Calculated properties

PET-OMat-S (machine-learned potential) predicts that PbCuSiP3 (Cm, #8) (remark: without LO-TO splitting) has a highest-frequency Γ mode without LO–TO splitting of 459 cm-1.

GGA-PBEsol gives CaCdPH (R-3m) (remark: without LO-TO splitting) a highest-frequency Γ mode without LO–TO splitting of 1182 cm-1.

PET-MAD-S 1.6 (machine-learned potential) gives SnScF5 (Immm, #71) (remark: without LO-TO splitting) a highest-frequency Γ mode without LO–TO splitting of 516 cm-1.

SevenNet-l3i5 (machine-learned potential) gives IrPb6O (P-31m, #162) (remark: without LO-TO splitting) a highest-frequency Γ mode without LO–TO splitting of 187 cm-1.

SevenNet-l3i5 (machine-learned potential) predicts that NaRhF6 (R-3) (remark: without LO-TO splitting) has a highest-frequency Γ mode without LO–TO splitting of 583 cm-1.

SevenNet-l3i5 (machine-learned potential) predicts that Hf2OBr5 (I4/mmm, #139) (remark: without LO-TO splitting) has a highest-frequency Γ mode without LO–TO splitting of 616 cm-1.

MACE-MPA-0 (machine-learned potential) gives V2Ta5 (I4/mmm) (remark: without LO-TO splitting) a highest-frequency Γ mode without LO–TO splitting of 196 cm-1.

SevenNet-0 (machine-learned potential) gives ordered Na0.25Li0.75NbO3 (Im-3m, #229) (remark: without LO-TO splitting) a highest-frequency Γ mode without LO–TO splitting of 899 cm-1.

HSE predicts that V2CTe (P6_3/mmc, #194) (remark: without LO-TO splitting) has a highest-frequency Γ mode without LO–TO splitting of 630 cm-1.

PET-OMAD-S+D3(BJ) (machine-learned potential) gives C12H18Cd2Cl4N6Se2 (P-1, #2) (remark: without LO-TO splitting) a highest-frequency Γ mode without LO–TO splitting of 3303 cm-1.

MACE-MPA-0 (machine-learned potential) gives TiPdPb (F-43m) (remark: without LO-TO splitting) a highest-frequency Γ mode without LO–TO splitting of 152 cm-1.

SevenNet-0 (machine-learned potential) gives Al2Ga3N2As3 (Cm, #8) (remark: without LO-TO splitting) a highest-frequency Γ mode without LO–TO splitting of 520 cm-1.

PET-MAD-S 1.6+D3(BJ) (machine-learned potential) gives CdNaF3 (Pm-3m, #221) (remark: without LO-TO splitting) a highest-frequency Γ mode without LO–TO splitting of 492 cm-1.

PET-OMat-S (machine-learned potential) gives ordered Ba0.5Sr0.5Mg2.5Cd2.5 (Pmmm, #47) (remark: without LO-TO splitting) a highest-frequency Γ mode without LO–TO splitting of 262 cm-1.

GGA-PBEsol gives Hf6AlGa (P-6m2) (remark: without LO-TO splitting) a highest-frequency Γ mode without LO–TO splitting of 263 cm-1.

PET-OMat-S (machine-learned potential) predicts that HgIn4Sb4S (R3m) (remark: without LO-TO splitting) has a highest-frequency Γ mode without LO–TO splitting of 276 cm-1.

r²SCAN predicts that PtFeSi (P6_3/mmc, #194) (remark: without LO-TO splitting) has a highest-frequency Γ mode without LO–TO splitting of 319 cm-1.

r2SCAN+D3(BJ) gives C6H15N3O7 (P21) (at 3 GPa) (remark: without LO-TO splitting) a highest-frequency Γ mode without LO–TO splitting of 3482 cm-1.

GGA-PBEsol gives SnInCu2Ag2Sc2 (P-4m2, #115) (remark: without LO-TO splitting) a highest-frequency Γ mode without LO–TO splitting of 232 cm-1.

SevenNet-0 (machine-learned potential) predicts that RuMnV6 (P4/mmm, #123) (remark: without LO-TO splitting) has a highest-frequency Γ mode without LO–TO splitting of 254 cm-1.

GFN1-xTB (tight binding) gives HgAg2Br2I2 (P1, #1) (remark: without LO-TO splitting) a highest-frequency Γ mode without LO–TO splitting of 161 cm-1.

SevenNet-0 (machine-learned potential) predicts that CuTl5 (P4/mmm) (remark: without LO-TO splitting) has a highest-frequency Γ mode without LO–TO splitting of 61 cm-1.

MACE-MPA-0 (machine-learned potential) predicts that TiLi2MgS4 (I-42m, #121) (remark: without LO-TO splitting) has a highest-frequency Γ mode without LO–TO splitting of 406 cm-1.

GGA-PBEsol predicts that AlRh3Ce2 (R-3m, #166) (remark: without LO-TO splitting) has a highest-frequency Γ mode without LO–TO splitting of 389 cm-1.